cadmium mercury zinc telluride (Cd₃HgZn₂Te₆) (P3m1) by PET-OMat-S (machine-learned potential) → formation energy -0.40 eV/atom
In3Ga3AlSb7 (Cm), Sn substituting for In (site 2 of 3), 1 in 9 by r2SCAN meta-GGA → lattice parameter along the a axis 14.83 Å, lattice constant b 4.488 Å, lattice parameter c 13.45 Å
intermetallic Ta₅Mo₄ (I4/mmm) by PET-MAD-S 1.6 (machine-learned potential) → volume per atom 17.0 Å^3/atom
MgPd2Ag6 (C2/m) by MACE-MPA-0 (machine-learned potential) → frequency of the lowest Γ-point optical mode (negative values denote imaginary frequencies) 82.78 1/cm